First-principles data

At the r2SCAN+rVV10+SOC level, a (001) slab of orthorhombic LaAuS2 in Pmma (17.3 Å slab) shows an ionization potential of 4.55 eV.
According to r2SCAN, a magnesium-for-titanium substitution (MgTi) in tetragonal lead titanium oxide in P4mm (substituted fraction x = 1/8) has a lattice constant a of 3.816 Å, a lattice constant c of 4.568 Å, a mean distance from the doped site to its 5 nearest neighbours of 2.039 Å and a change in volume per atom of 0.452 %.
At the r2SCAN+D3(BJ) level, a sheet of Bi2STeI2 in Pm (3 layers) shows a mean electron mass of 0.26 electron masses.
According to SevenNet-l3i5 (machine-learned potential), monoclinic AgGaS2O8 in C2/m has an energy of formation of -1.28 eV per atom.
At the r2SCAN level, a cadmium-for-manganese substitution (CdMn) in orthorhombic lanthanum manganese oxide in Pnma (substituted fraction x = 1/8) (remark: doubtful) shows a substitution energy of 2.57 eV.
At the r2SCAN+rVV10 level, a nitrogen-for-sulfur substitution (NS) (site 1 of 2) in tetragonal Y4CS3 in I4/mmm (substituted fraction x = 1/12) shows a substitution energy of 1.62 eV.
At the HSE06 level, a tantalum-for-zirconium substitution (TaZr) (12-fold site) in trigonal Zr6SiSb2 in P31m (substituted fraction x = 1/18) shows a substitution energy of 0.95 eV.
At the r2SCAN+SOC level, a neutral argon interstitial defect (Ar_i) in monoclinic MgZnGa in C2/m (24-site supercell, all Δμ = 0 relative to the elemental phases) (remark: doubtful: it includes the strain energy of another functional's geometry) shows a defect formation energy of 4.26 eV.